First-principles data

Cu1 Hf1 Ni4 in P6_3mc, #186 by r²SCAN → formation energy -0.31 eV/atom
CuScW2O8 in C2/c by r²SCAN → shear modulus G 53 GPa, Young's modulus 142 GPa
K3 Nb1 S3 Te1 in Pm, #6 by an optimally tuned hybrid with spin-orbit coupling → theoretical band gap E_g 3.08 eV
Al1 Cl4 In1 in P2_1/c, #14 by r²SCAN → density 2.62 g cm⁻³, energy relative to competing phases -42 meV/atom, atomization energy per atom 3.44 eV/atom
LaPd11Ag24 in Cm by r²SCAN → formation energy -0.10 eV/atom
Al4 Mo5 N12 Re1 in Amm2, #38, rich: N by GGA-PBEsol → surface energy of the most stable facet and termination in the N-rich limit 1.51 J m⁻², N-rich-limit work function ϕ of the energetically favoured termination of the easiest-to-form face 4.76 eV
Co4 Sb1 Te7 in P3m1, #156 by r2SCAN+rVV10 → magnetic moment per atom 0.00 Bohr magnetons per atom
H5 Li4 Rh1 in I4/m, #87, face: (0 0 1) by r2SCAN+rVV10 → weighted surface energy of the Wulff shape 0.63 J m⁻², percentage area of the main crystallographic form in the equilibrium habit 56 %, equilibrium crystal shape (ECS) flatness 1.23, equilibrium crystal shape (ECS) elongation 1, equilibrium morphology sphericity 0.92, formation energy of a 5 nm nanoparticle -0.413 eV/atom
Hf2Ti2C3 in C2/m by r²SCAN → magnetic moment per atom 0.00 Bohr magnetons per atom
La4 O16 Si1 V3 in C2, #5 by r2SCAN+U → K_0 113 GPa
GaAlSe3 in C2/m by rev-vdW-DF2 → cell volume per atom 23.7 Å3/atom
O5 Y2 Zr1 in Pnma, #62 by HSE06 → theoretical band gap E_g 4.70 eV
Co4 N5 V1 in I-4, #82 by r²SCAN → cell volume per atom 10.2 Å3/atom
Al4 As1 P3 in P-43m, #215 by r²SCAN → magnetic moment per atom 0.00 Bohr magnetons per atom
Hf2GeO6 in C2/c by PBE0 → magnetic moment per atom 0.00 Bohr magnetons per atom
Hf1 O6 Rb3 Sb1 in R-3c, #167 by r²SCAN → magnetic moment per atom 0.00 Bohr magnetons per atom
Al2 Te4 V1 in Cmmm, #65 by r2SCAN+rVV10 → cell volume per atom 28.7 Å3/atom
Al1 Co2 Ge1 Ta2 in P-4m2, #115 by r²SCAN → cell volume per atom 15.4 Å3/atom
(001)-oriented Al1 B2 Mo2 surface in I-4m2, #119 by r²SCAN → surface formation energy 1.88 J m⁻²
yttrium chromate(V) in I4_1/amd, #141 by HSE06 → maximum local magnetic moment 0.77 μB, saturation magnetisation μ_0M_s 0.00 T, lowest energy among non-FM spin configurations, referenced to FM -3 meV per magnetic atom
(110)-oriented Hf3 Ni1 Pt2 surface in Pnma, #62, without spin polarization by r²SCAN → WF 3.88 eV
Cs2 Pd3 Se4 in Fmmm, #69 by r²SCAN → cell volume per atom 29.6 Å3/atom
CsAg2CdAlS4 in P2/c, (100) surface by r2SCAN+rVV10 → surface formation energy 0.19 J m⁻²
B1 Ba2 Ge1 N1 Si1 in Imm2, #44 by r2SCAN+rVV10 → formation energy -0.87 eV/atom
Ca2 K1 O10 Ta3 in P2_1/m, #11, without spin polarization by r²SCAN → cell volume per atom 13.9 Å3/atom
Al3 B1 C1 in Pnma, #62 by r²SCAN → cell volume per atom 12.1 Å3/atom
Be4 Se3 Te1 in R3m, #160 by r2SCAN+rVV10 → K_0 75 GPa
As1 Nd1 Se1 in Pnma, #62 by r2SCAN+rVV10 (remark: 4f moments left out) → magnetic moment per atom 0.00 Bohr magnetons per atom
Cd1 Pb1 S2 in Fd-3m, #227 by r2SCAN+rVV10 → K_0 72 GPa
(101)-oriented Co2 Rh1 surface in I4/mmm, #139 by r²SCAN → WF 4.41 eV
In1 K1 Se2 in I4/mcm, #140 by r²SCAN → K_0 24 GPa
(111)-oriented Ba1 Ni1 O2 surface in Cmcm, #63, without spin polarization by r2SCAN+rVV10 → surface formation energy 0.92 J m⁻²